Task: estimate the DFT-PBE result for OsSnSe in Pmn2₁, no. 31.
Answer: enthalpy of formation -0.06 eV atom⁻¹

Q: What does DFT-PBEsol give for MgAu₂P in Cmcm, no. 63?
A: The enthalpy of formation is -0.23 eV atom⁻¹.

Q: What does WC give for rutile TiO2 in P42/mnm (remark: doubtful: it includes the strain energy of another functional's geometry)?
A: The enthalpy of formation is -3.12 eV atom⁻¹.
Measurements on it find a formation enthalpy of -945 kJ/mol, or -3.26 eV/atom (rutile, 298 K).

Task: estimate the AM05 result for Cu₂GaAlO₄ in P3̄m1, no. 164.
Answer: enthalpy of formation -1.71 eV atom⁻¹

Task: estimate the PBE+U result for K₃Co₂Nb₃O₁₂ in P6̄2m, no. 189.
Answer: enthalpy of formation -2.38 eV atom⁻¹

Task: estimate the DFT-r2SCAN result for LuInGa₂O₆ in Cm, no. 8 (remark: doubtful: it includes the strain energy of another functional's geometry).
Answer: enthalpy of formation -2.33 eV atom⁻¹

Q: What does DFT-PBE give for GeCO₄ in C2, no. 5?
A: The enthalpy of formation is -1.26 eV atom⁻¹.

Q: What does DFT-PBE give for K₈SeO₃ in Pm3̄m, no. 221?
A: The enthalpy of formation is -0.98 eV atom⁻¹.

Q: What does DFT-r2SCAN give for GeSi₇ in P4̄3m, no. 215 (remark: doubtful: it includes the strain energy of another functional's geometry)?
A: The enthalpy of formation is 0.01 eV atom⁻¹.

Task: estimate the DFT (LDA) result for Hf₄TiB₅ in Immm, no. 71 (remark: doubtful: it includes the strain energy of another functional's geometry).
Answer: enthalpy of formation -0.37 eV atom⁻¹

Task: estimate the DFT-PBE result for HfZrO₄ in Cmmm, no. 65 (remark: doubtful: it includes the strain energy of another functional's geometry).
Answer: enthalpy of formation -3.47 eV atom⁻¹

Q: What does PET-OMAD-S (machine-learned potential) give for Zn3S2Te in I-4m2?
A: The enthalpy of formation is -0.64 eV atom⁻¹.

Q: What does PET-MAD-S 1.6 (machine-learned potential) give for AlB₅N₆ in Cm, no. 8 (remark: doubtful: it includes the strain energy of another functional's geometry)?
A: The enthalpy of formation is -1.22 eV atom⁻¹.

Task: estimate the rev-vdW-DF2 result for Ge₄SSe₃ in Pm, no. 6.
Answer: enthalpy of formation -0.28 eV atom⁻¹

Task: estimate the vdW-DF result for CrFe₃ in R3̄m, no. 166 (remark: not the ground state; doubtful: it includes the strain energy of another functional's geometry).
Answer: enthalpy of formation 0.22 eV atom⁻¹

Q: What does RPBE give for Au₂Na₃Ag₃Se₄ in Cm, no. 8 (remark: doubtful: it includes the strain energy of another functional's geometry)?
A: The enthalpy of formation is -0.38 eV atom⁻¹.

Q: What does DFT (LDA) give for HfWSi₄ in C2/m, no. 12?
A: The enthalpy of formation is -0.44 eV atom⁻¹.

Task: estimate the DFT-PBE result for ScGa₂N₃ in Cm, no. 8 (remark: doubtful: it includes the strain energy of another functional's geometry).
Answer: enthalpy of formation -0.80 eV atom⁻¹

Task: estimate the PBE+U result for CoIn2F8 in P21/c.
Answer: enthalpy of formation -2.61 eV atom⁻¹

Q: What does DFT-PBEsol give for MoTi₄V₂N₇ in R3m, no. 160 (remark: doubtful: it includes the strain energy of another functional's geometry)?
A: The enthalpy of formation is -1.73 eV atom⁻¹.

Q: What does r2SCAN+rVV10 give for Hf2ZrMoN4 in P2/m (remark: doubtful: it includes the strain energy of another functional's geometry)?
A: The enthalpy of formation is -1.69 eV atom⁻¹.

Q: What does PET-OMAD-S (machine-learned potential) give for B₄P₃N in P4̄3m, no. 215?
A: The enthalpy of formation is -0.35 eV atom⁻¹.

Q: What does PBE+U give for Mn₂Pb₅BiO₁₀ in I4/mmm, no. 139?
A: The enthalpy of formation is -1.49 eV atom⁻¹.

Q: What does PET-OMat-S (machine-learned potential) give for Pb₃C₂Ge in Imm2, no. 44?
A: The enthalpy of formation is 1.11 eV atom⁻¹.